{"compound": "clean AlN(10-10) surface", "system": "surface Al atom (bonded to 3 N, and to C of the adsorbate; level with the adsorbate-free surface's top heavy atom; one of 2 alike) beside adsorbed Pt(MeCp)Me3 (with a ligand detached from its metal), coverage = 1.08/nm2", "method": "PBEsol ΔSCF on r²SCAN+rVV10 geometries", "remark": "its lab check passed, but had no case like this; partly dissociated, with a bond stretched by over 18%", "Al 2p3/2 relative binding energy (substrate line set to zero) [eV]": 0.02}
{"compound": "free-standing GeO2 in the rutile structure (P42/mnm, (110) slab, thickness = 8 cation layers)", "system": "no adsorbates", "method": "PBEsol on r²SCAN+rVV10 geometries", "remark": "not checked against measurements", "specific surface energy (mean of both faces) [J m⁻²]": 1.03, "relative energy E_rel (bulk P42/mnm rutile = 0) [meV per cation]": 144.3, "absolute vacuum-level difference between the two surfaces [eV]": 0.00}
{"compound": "bare ruthenium (0001) substrate", "system": "band of the in-plane vibration of H bonded to three Ru (the higher in wavenumber of 2 such; one mode per cell) at the reacting site after the step EtSH → SEt* + H* (EtSH dissociates at a bond to H), cell covering 1.0 square nanometres", "method": "rev-vdW-DF2", "remark": "not checked against measurements; the product may have lower forms", "IR intensity per cell with the field normal to the surface [km/mol]": 0.6}
{"compound": "bare Al(111) slab", "system": "Ru atom (in O3Ru; bonded to 3 O, and to Al of the surface) of reacted RuO4 (split into O3Ru (on Al) and O (on Al)), coverage = 0.91/nm2", "method": "r²SCAN ΔSCF on r²SCAN+rVV10 geometries", "remark": "its lab check passed, but had no case like this; its calibration, in a metal, may not carry over; other products may be lower; less sure for a transition metal in a compound", "EB(Ru 3d5/2) (EF = 0, calibrated to one experimental line) [eV]": 280.53}
{"compound": "amorphous SiO2 slab terminated with OH at an areal density of 4.1 nm⁻²", "system": "etch step (*O)2SiF2 + ClF3(g) → (*O)SiF3 + *OClF2 (ClF3 breaking the Si-O back bond; once the site has reacted with 1 HF), central Si with r(Si–F) = 1.57, 1.58 Å and r(Si–O) = 1.60, 1.61 Å before reaction, scissile bond 1.61 Å, A_cell = 1.45 nm²", "method": "transition-state theory on HSE06-D3(BJ)//r²SCAN+rVV10", "remark": "r2SCAN+rVV10 missed its lab check on barriers; a higher saddle may lie on the way; a lower path may exist; one patch of a glass that a learned potential made; one site of one small amorphous model; the surface is metastable, as it has a lower form", "log10 of the reaction rate per free site in s⁻¹ from the gas phase at 1 Torr and 25 °C": -3.7, "log10 of the reaction rate per free site in s⁻¹ from the gas phase at 1 Torr and 250 °C": -2.0, "log10 of the reaction rate per free site in s⁻¹ from the gas phase at 1 Torr and 600 °C": -0.9, "log10 of the rate constant in s⁻¹ for passage from the adsorbed state through the TS at 25 °C": 0.8, "log10 of the rate constant in s⁻¹ for passage from the adsorbed state through the TS at 250 °C": 5.5, "log10 of the rate constant in s⁻¹ for passage from the adsorbed state through the TS at 600 °C": 8.0}
{"compound": "V3Si", "space_group": "Pm-3n", "system": "randomly placed Si vacancies, 6.2 per 100 lattice sites, or 25% of the Si sites, begun with parallel moments, atoms at rest, averaged over directions, two spin channels in parallel", "method": "PBEsol + Kubo-Greenwood", "remark": "spin mixing could raise it; may be somewhat high, as the method gives the perfect crystal a resistivity too; many defects may have changed form on relaxing", "residual (zero-temperature) resistivity [μΩ-cm]": 98.3, "ρ_res/c (c = defect concentration) [μΩ cm per % of sites]": 16}
{"compound": "amorphous In-Ga-Zn oxide (In:Ga:Zn = 1:3:6)", "system": "O atom (neighbours Zn at 1.85 Å (which has 3 O), Ga at 1.96 Å (5 O), Zn at 1.98 Å (4 O), Zn at 2.10 Å (4 O); 3.27 Å from the defect) at an O vacancy (charge 0; the missing O was bonded to 4 Zn; nearest metals Zn at 1.6 Å, Zn at 1.8 Å, Zn at 1.9 Å, Zn at 2.6 Å and Ga at 3.5 Å)", "method": "LAK with a full core hole on r²SCAN geometries", "remark": "such values missed their lab check; a learned potential made the glass", "O K-edge absorption onset shift relative to the same atom without the defect [eV]": -0.17, "O K-edge XANES centroid shift (same atom, with defect minus without) [eV]": 0.13}
{"compound": "NH2 on Mo(321) with 10.8 preadsorbed F atoms per nm²", "system": "1.11 nm² of surface per periodic cell", "method": "rev-vdW-DF2", "q_ads (Bader) [e]": -0.36, "work function change upon adsorption, ΔΦ [eV]": -0.29, "top harmonic vibrational frequency of the adsorbed species [cm⁻¹]": 3432}
{"compound": "N_Si near the interface of 4H-SiC(11-20) capped with nitrided SiO2", "system": "4H-SiC side, 2.3 Å from interface no. 1", "method": "HSE06", "remark": "one site in one model; includes a wider rearrangement of the stack; this method missed its lab check", "(+1/0) charge transition level above the VBM of 4H-SiC [eV]": 1.80}
{"compound": "Zn2 adsorbed on clean wurtzite ZnO(10-10)", "system": "lowest-energy structure found, unreacted with the surface", "method": "HSE06+D3(BJ)//r²SCAN+rVV10", "remark": "the same calculation in r2SCAN+rVV10 missed its lab check", "energy gain per atom on clustering of isolated adatoms (positive if clustering is favorable) [eV]": -0.06, "dissociation energy for loss of one atom as an isolated adatom [eV]": -0.13, "cluster binding energy per atom with respect to atoms in vacuum (> 0 if bound) [eV]": 0.86}
{"compound": "non-crystalline Ga-Zn oxide of metal composition Ga:Zn = 2:1", "system": "O atom (bonded to 2 Ga and 2 Zn; to 2 Ga and 1 Zn without the defect; 3.26 Å from the defect) at interstitial H (charge +1; as a hydroxyl; nearest metals Ga at 2.3 Å, Zn at 2.6 Å, Zn at 2.6 Å, Ga at 3.0 Å and Zn at 3.3 Å)", "method": "HSE06 on r²SCAN geometries", "remark": "such values missed their lab check; a learned potential made the glass", "¹⁷O quadrupole coupling constant (C_Q) [MHz]": -3.21}
{"compound": "zinc-blende boron arsenide", "system": "carbon-for-arsenic substitution, charge -1, Td symmetry, local vibrational mode: the 3rd highest of 4, mostly of atoms other than the defect's C, degenerate, in a phonon gap", "method": "HSE06 at r²SCAN's lattice", "remark": "its lab check passed, but had no case like this", "harmonic vibrational frequency (64-site supercell, single k-point) [cm⁻¹]": 576}
{"compound": "amorphous phase of In-Ga-Zn-O with 2:1:3 cation stoichiometry", "system": "O atom (bonded to 2 In and 2 Zn; 3.72 Å from the defect) at interstitial H (charge -1; as a hydroxyl; nearest metals Ga at 2.3 Å, In at 2.7 Å, Zn at 2.7 Å, In at 2.9 Å and In at 3.0 Å)", "method": "LAK on r²SCAN geometries", "remark": "such values missed their lab check; a learned potential made the glass; the structure isn't a minimum in HSE06; it may ionize in a larger cell; metals trap two of the electrons, and in HSE06 such forms are almost never as stable as charge +1; the sign means little, as η is near 1", "¹⁷O quadrupole coupling constant (C_Q) [MHz]": 1.59}
{"compound": "H-decorated V_Si near the Si2N2O/Si(001) interface", "system": "in the silicon, 3.5 Å away from interface 1", "method": "r2SCAN", "remark": "one site in one model; shallow levels aren't counted; a broken-symmetry spin state", "equilibrium charge state at EF = E_VBM of Si [e]": 0.00, "stable charge state at the Si CBM [e]": -1}
{"compound": "amorphous phase of In-Ga-Zn-O with 1:4:1 cation stoichiometry", "system": "In atom (bonded to 6 O; 3.97 Å from the defect) at interstitial H (charge -1; as a hydroxyl; nearest metals Ga at 2.4 Å, In at 2.7 Å, Ga at 3.0 Å, Ga at 3.3 Å and Ga at 3.4 Å)", "method": "r2SCAN", "remark": "not checked against measurements; a learned potential made the glass; metals trap two of the electrons, and in HSE06 such forms are almost never as stable as charge +1; includes a lasting rearrangement of the glass; without the cell's charged background, about 0.2 eV higher per unit of positive charge; with the core hole its sign may differ", "In 1s XPS binding energy shift (initial-state approximation) referenced to the mean of all In sites in the defect-free film [eV]": -0.13, "initial-state ΔBE(In 1s) vs. the same atom without the defect [eV]": 0.21}
{"compound": "amorphous phase of In-Ga-Zn-O with 2:3:1 cation stoichiometry", "system": "O atom (neighbours Ga at 1.87 Å (which has 4 O), Ga at 1.91 Å (3 O), In at 2.24 Å (6 O); 5.46 Å from the defect) at an O vacancy holding one H (charge 0; as H on metal; the missing O was bonded to 1 In, 2 Ga and 1 Zn; nearest metals Ga at 1.8 Å, Ga at 2.2 Å, In at 2.4 Å, Zn at 2.9 Å and Ga at 3.6 Å)", "method": "LAK on r²SCAN geometries", "remark": "a learned potential made the glass; it may ionize in a larger cell; this form is never the stable one in HSE06", "s-orbital spin population in the atom's PAW sphere [electrons]": 0.009, "spin-up minus spin-down p occupancy of the atom's PAW sphere [electrons]": 0.042}
{"compound": "bromellite (beryllia)", "system": "zinc interstitial defect, at the lowest point of the migration energy curve", "method": "HSE06", "remark": "a rival form or path lies close; not checked against measurements", "algebraically smallest eigenvalue of Pij, the elastic dipole tensor, in the 0 charge state (positive if the crystal expands) [eV]": 20.9, "P2 (q = 0), elastic dipole tensor eigenvalue with P1 ≤ P2 ≤ P3 (positive for expansion) [eV]": 25.1, "largest principal value of the elastic dipole tensor in charge state 0 (positive for lattice expansion) [eV]": 44.0}
{"compound": "ferroelectric orthorhombic hafnium dioxide", "system": "aluminum–hydrogen defect pair (Al_Hf–H_i), defect charge +1, electron spin 1/2, point symmetry ~C1", "method": "PBEsol on HSE06 geometries", "remark": "a lower, rearranged state exists; the electron may be partly the host's own", "total spin population on the Al atoms [electrons]": 0.00, "total spin population on the H atoms [electrons]": 0.00, "total spin population on the Hf atoms [electrons]": -0.02, "total spin population on the O atoms [electrons]": 1.02}
{"compound": "gaseous SnCl2(CO)", "system": "name: carbonyldichlorotin", "method": "G0W0@ωB97X-D3(BJ)//ωB97X-D3(BJ)", "remark": "not checked against measurements", "electron binding energy of occupied level 2, numbered downward from the highest with degenerate levels taken together [eV]": 11.1, "electron binding energy of occupied level 3, numbered downward from the highest with degenerate levels taken together [eV]": 11.4, "electron binding energy of occupied level 4, numbered downward from the highest with degenerate levels taken together [eV]": 11.6, "electron binding energy of occupied level 5, numbered downward from the highest with degenerate levels taken together [eV]": 12.0, "electron binding energy of occupied level 6, numbered downward from the highest with degenerate levels taken together [eV]": 12.7, "electron binding energy of occupied level 7, numbered downward from the highest with degenerate levels taken together [eV]": 14.7}
{"compound": "amorphous InGaZnO4 surface with OH at an areal density of 6.9 nm⁻²", "system": "C atom (in C12H29N3Ta; bonded to N and 3 C) of the adsorbed product of the step O-H* + Ta(NtBu)(NEt2)3 → O-Ta(NtBu)(NEt2)2* + HNEt2, coverage = 0.86/nm2", "method": "PBEsol ΔSCF on r²SCAN+rVV10 geometries", "remark": "its lab check passed, but had no case like this; one small patch, and a learned potential made the glass; the surface is metastable, as it has a lower form; the product may have lower forms", "C 1s core-level binding energy (CLBE, from the surface's pre-adsorption vacuum level, aligned to one measured peak) [eV]": 290.38}
{"compound": "extra Ag atom in H-free amorphous silicon oxycarbide with 9% C", "system": "lowest-energy site per supercell, averaged over supercells", "method": "r2SCAN", "remark": "not checked against measurements; the glass is a bond-switching model", "(+1/-1) transition level above the valence band [eV]": 3.17}
{"compound": "amorphous phase of In-Ga-Zn-O with 2:2:1 cation stoichiometry", "system": "O atom (neighbours Ga at 1.81 Å (which has 4 O), Zn at 2.00 Å (5 O), In at 2.15 Å (6 O), In at 2.51 Å (6 O)), quenched structure 8, no defects, broadening of 1 eV, energy axis shifted so the ZnO peak matches experiment", "method": "LAK with a full core hole on r²SCAN geometries", "remark": "not checked against measurements; a learned potential made the glass", "O K-edge XANES peak height (absolute cross section, peak 1 of 3) [Mb]": 0.88, "O K-edge XAS intensity at the top of peak 2 of 3 (as a cross section) [Mb]": 1.05, "O K-edge XANES intensity at the top of peak 3 of 3 (as a cross section) [Mb]": 0.62}
{"compound": "the reaction iPr-amd* → CH3CH(CH3)NCCH3* + CH3CH(CH3)N* on Al/Cu-terminated η2-CuAl(001) (axes b < c < a)", "system": "iPr-amd: N,N'-diisopropylacetamidinate", "method": "harmonic transition-state theory on optB88-vdW//rev-vdW-DF2", "remark": "the same calculation in rev-vdW-DF2 missed its lab check on barriers", "log10 of the forward rate constant in s⁻¹ at 200 °C": 1.8, "log10 of the forward rate constant in s⁻¹ at 300 °C": 3.6, "log10 of the forward rate constant in s⁻¹ at 400 °C": 5.0, "log₁₀(k_−1/s⁻¹), reverse step, per site with θ = 1 for each reacting adsorbate, T = 300 °C": 2.7}
{"compound": "monoclinic gallia", "system": "aluminum–oxygen defect pair (Al_Ga–O_i), charge 0, at a 6-fold site of Ga and a 3-fold site of O, C1 symmetry, local vibrational mode: the only one, mainly a stretch of O-O", "method": "r2SCAN", "remark": "its lab check passed, but had no case like this", "harmonic frequency ω [cm⁻¹]": 1008, "harmonic vibrational frequency (80-site supercell, single k-point) [cm⁻¹]": 1007, "ω_harm (¹⁶O→¹⁸O at defect O) [cm⁻¹]": 981, "ω_harm (¹⁶O → ¹⁸O at an O 1.45 Å from the defect O) [cm⁻¹]": 979}